Computed values

Q: What does DFT (r2SCAN) give for a dilute As impurity in triclinic Hf₁₁N₁₂ (P1̄)?
A: The heat of solution of As on N's site is 2.36 eV, the heat of solution of As on N's site at saturation is 2.59 eV and the change of volume by one atom of As on N's site is 12.1 Å³.